First-principles data

clean Si(111)-2×2 with adatoms, band of the antisymmetric Si-H stretch of SiH2 bonded to Cl and Si (one mode per cell) at the reacting site after the step SiH2Cl2(g) → SiH2Cl* + Cl* (at an adatom and the nearest rest atom (bare Si and bare Si)), 1.5 nm² cell by rev-vdW-DF2 (remark: the product may have lower forms) -> mean length of the stretching bonds 1.496 Å
α-cristobalite SiO2(101) with 4.9 single silanols per nm², band of the antisymmetric C-H stretch of CH3 bonded to N (the higher in wavenumber of 2 such; 6 modes per cell) at the reacting site after the step O-H* + SiMe2(NMe2)2 → O-SiMe(NMe2)2* + CH4, 1.6 nm² cell by r2SCAN+rVV10 (remark: the product may have lower forms) -> mean length of the stretching bonds 1.093 Å, Cartesian force constant between the bond's two atoms (along the bond) 29.7 eV/Å²